First-principles data

SrIrP [#198] was studied in r2SCAN, where its interband imaginary permittivity ε″ at 3 eV equals 11 and its interband imaginary permittivity ε″ at 5 eV equals 4.4.
Within r2SCAN, Y₂TiPd₉ [#123] is found to have an interband imaginary permittivity ε″ at 0.5 eV of 16, an interband imaginary permittivity ε″ at 0.75 eV of 7.3, an interband imaginary permittivity ε″ at 1 eV of 12, an interband imaginary permittivity ε″ at 1.25 eV of 14, an interband imaginary permittivity ε″ at 1.5 eV of 28 and an interband imaginary permittivity ε″ at 2 eV of 26.
MnFe3B4 [Pmm2] was studied in r2SCAN, where its interband imaginary permittivity ε″ at 0.5 eV equals 47, its interband imaginary permittivity ε″ at 0.75 eV equals 34, its interband imaginary permittivity ε″ at 1 eV equals 28, its interband imaginary permittivity ε″ at 1.25 eV equals 22, its interband imaginary permittivity ε″ at 1.5 eV equals 22 and its interband imaginary permittivity ε″ at 2 eV equals 19.
Within r2SCAN, L12 MgAg₃ [#221] is found to have an interband imaginary permittivity ε″ at 3 eV of 5.7 and an interband imaginary permittivity ε″ at 5 eV of 3.4.
CuGaSn [#166] was studied in r2SCAN, where its interband imaginary permittivity ε″ at 3 eV equals 7.2 and its interband imaginary permittivity ε″ at 5 eV equals 5.5.
Within r2SCAN, Mg₂RuGa₃ [#63] is found to have an interband imaginary permittivity ε″ at 0.5 eV of 50, an interband imaginary permittivity ε″ at 0.75 eV of 26, an interband imaginary permittivity ε″ at 1 eV of 20, an interband imaginary permittivity ε″ at 1.25 eV of 17, an interband imaginary permittivity ε″ at 1.5 eV of 17 and an interband imaginary permittivity ε″ at 2 eV of 19.
BaCa₂Ga₂Ge₂ [#71] was studied in r2SCAN, where its interband imaginary permittivity ε″ at 0.5 eV equals 5.1, its interband imaginary permittivity ε″ at 0.75 eV equals 7.8, its interband imaginary permittivity ε″ at 1 eV equals 7.7, its interband imaginary permittivity ε″ at 1.25 eV equals 9.3, its interband imaginary permittivity ε″ at 1.5 eV equals 13 and its interband imaginary permittivity ε″ at 2 eV equals 13.
Within r²SCAN+U, InW₃O₉ [#183] is found to have an interband imaginary permittivity ε″ at 3 eV of 1.8 and an interband imaginary permittivity ε″ at 5 eV of 8.3.
Within r2SCAN, Hf6Al2N [Fm-3m] is found to have an interband imaginary permittivity ε″ at 0.5 eV of 57, an interband imaginary permittivity ε″ at 0.75 eV of 44, an interband imaginary permittivity ε″ at 1 eV of 48, an interband imaginary permittivity ε″ at 1.25 eV of 39, an interband imaginary permittivity ε″ at 1.5 eV of 27 and an interband imaginary permittivity ε″ at 2 eV of 17.
Ca₄Rh [#141] was studied in r2SCAN, where its interband imaginary permittivity ε″ at 0.5 eV equals 61, its interband imaginary permittivity ε″ at 0.75 eV equals 60, its interband imaginary permittivity ε″ at 1 eV equals 31, its interband imaginary permittivity ε″ at 1.25 eV equals 16, its interband imaginary permittivity ε″ at 1.5 eV equals 10 and its interband imaginary permittivity ε″ at 2 eV equals 6.2.
Within r2SCAN, Ta₅Zn [#123] is found to have an interband imaginary permittivity ε″ at 3 eV of 15 and an interband imaginary permittivity ε″ at 5 eV of 12.
Within r2SCAN, Ba₂PdPt₃Al₄ [#115] is found to have an interband imaginary permittivity ε″ at 0.5 eV of 72, an interband imaginary permittivity ε″ at 0.75 eV of 41, an interband imaginary permittivity ε″ at 1 eV of 37, an interband imaginary permittivity ε″ at 1.25 eV of 29, an interband imaginary permittivity ε″ at 1.5 eV of 21 and an interband imaginary permittivity ε″ at 2 eV of 12.
NbRh₄In₃ [#139] was studied in r2SCAN, where its interband imaginary permittivity ε″ at 0.5 eV equals 44, its interband imaginary permittivity ε″ at 0.75 eV equals 38, its interband imaginary permittivity ε″ at 1 eV equals 29, its interband imaginary permittivity ε″ at 1.25 eV equals 25, its interband imaginary permittivity ε″ at 1.5 eV equals 25 and its interband imaginary permittivity ε″ at 2 eV equals 30.
Within r2SCAN, SrPt₂ZnGa₂ [#164] is found to have an interband imaginary permittivity ε″ at 3 eV of 11 and an interband imaginary permittivity ε″ at 5 eV of 4.7.
Within r2SCAN, BaCa₂LaCu [#123] is found to have an interband imaginary permittivity ε″ at 3 eV of 4.5 and an interband imaginary permittivity ε″ at 5 eV of 3.3.
Hf₂Rh₃In [#164] was studied in r2SCAN, where its interband imaginary permittivity ε″ at 0.5 eV equals 61, its interband imaginary permittivity ε″ at 0.75 eV equals 31, its interband imaginary permittivity ε″ at 1 eV equals 21, its interband imaginary permittivity ε″ at 1.25 eV equals 13, its interband imaginary permittivity ε″ at 1.5 eV equals 14 and its interband imaginary permittivity ε″ at 2 eV equals 10.